{"formula": "tetragonal TiNbCuAl5", "sg": "#123", "case": "Hf at the Nb position (Hf_Nb), 1 out of 4", "xc": "PET-MAD-S 1.6 (machine-learned potential)", "energy of substitution [eV]": 0.3}
{"formula": "monoclinic YSc2AlN4", "sg": "#8", "xc": "DFT (PBEsol)", "lattice parameter along the a axis [Å]": 10.45, "unit-cell parameter b [Å]": 3.152, "lattice parameter c [Å]": 5.595, "crystallographic density Dx [g cm⁻³]": 4.772, "mean nearest-neighbour (NN) spacing [Å]": 2.144, "β angle of the conventional unit cell [°]": 98.66}
{"formula": "trigonal ordered Mg0.5Zn0.5O", "sg": "#156", "case": "(11-20) slab, film 9.9 angstroms in thickness", "xc": "PBE+D3(BJ)", "VBM depth below vacuum [eV]": 5.7}
{"formula": "AgSe", "sg": "F-43m", "case": "(110) surface, 6.2 Å film", "xc": "DFT (PBEsol)", "E_surf [J/m^2]": 0.4}